* W2TeO9 (Cmmm): PET-OMAD-S (machine-learned potential) bulk modulus 158 GPa
* CaMgGeSe3 (P-6): PET-OMat-S (machine-learned potential) (remark: without LO-TO splitting) top optical phonon 204 cm-1
* rhombohedral ordered Hf0.25Zr0.75S2 (#166): MACE-MPA-0 (machine-learned potential) energy of formation -1.34 eV/atom
* trigonal InB2AlN4 (#156): GGA-PBE density 4.836 g/cm³, mean distance to the nearest neighbour 1.694 Å, lattice constant a 2.952 Å, lattice constant c 9.984 Å, mean distance from the B site to its 4 nearest neighbours 1.720 Å
* CaBe2Ge2-type Ni2SmAs2: GGA-PBE lattice constant a 4.183 Å, lattice constant c 9.437 Å
* monoclinic InCsS3 (#14): GGA-PBE (remark: doubtful: it includes the strain energy of another functional's geometry) energy of formation -0.74 eV/atom
* anatase-type tin(IV) oxide: GW (G₀W₀@PBEsol) calculated smallest direct gap 3.068 eV; vs experimental value: SnO2 (P42/mnm): band gap 3.64 eV
* Sc2TaBiN4 (P-6m2): GGA-PBEsol density of states within about 0.2 eV of the Fermi level 0.261 states/eV per atom
* rhombohedral Al2NP (#160), +1% biaxial strain in the (0001) plane: PBE+D3(BJ) lattice constant a 3.479 Å, lattice constant c 17.28 Å, density 2.721 g/cm³, mean distance to the nearest neighbour 2.031 Å, shortest distance from Al to its first shell of neighbours 1.899 Å, longest distance from Al to its first shell of neighbours 2.071 Å
* monoclinic ordered IrCl1.5Br1.5 (#6): r²SCAN hole mass (harmonic mean over directions) 2.255 m_e
* rock-salt magnesium monosulfide (#225): PW91 (remark: doubtful) hole mass (harmonic mean over directions) 0.509 m_e
* monoclinic NiPt2IrSi4 (#6), -4.5% biaxial strain in the (001) plane: PET-OMat-S (machine-learned potential) energy relative to the unstrained cell 61.67 meV/atom, mean in-plane stress, positive in tension -15.77 GPa